DFT results

With r²SCAN, we obtain for NiPdTe3 [Pm] an interband contribution to ε2 at 3 eV of 8.6 and an interband contribution to ε2 at 5 eV of 5.1.
With r²SCAN, we obtain for LiHgNpO5 [C2/c, no. 15] an effective hole mass parallel to b of 1.7 mₑ, a hole eff. mass (19° from [101]) of 4.3 mₑ and a hole eff. mass (8° from [10−1]) of 7.1 mₑ.
With r2SCAN+U, we obtain for MgFeF5 [C2/c, no. 15] a minimum Fe–F interatomic distance of 1.89 Å and a minimum Mg–F interatomic distance of 1.92 Å.
Calculations on Pd5B2 [C2/c, no. 15] with r²SCAN yield a partial DOS of Pd 4d states at EF per eV and Pd atom of 0.24 and a partial DOS of B 2p states at EF per eV and B atom of 0.27.
Calculations on PdAlCr4S8 [I-4m2] with HSE yield a calculated direct gap Eg^dir of 1.38 eV.
With r²SCAN, we obtain for Sr3Si4 [Immm, no. 71] a lightness (L*) of 59, an a* coordinate in CIELAB color space of 4, a CIELAB b* (+ yellow, − blue) of -14 and a C* of 15.
Calculations on 2H-LiNbSe2 with r²SCAN yield a splitting of the top two valence bands of 0.51 eV.
With r²SCAN, we obtain for Zr2V6Sb9 [P4/nmm] a magnetization M of 0.0 μB per atom.